Crystal  Space group  Case  Theory  Density of states within about 0.4 eV of the Fermi energy [states/eV per atom]
GaB₅N₃As₃  P3m1  pressure: 4.5 GPa  r²SCAN+rVV10  0.105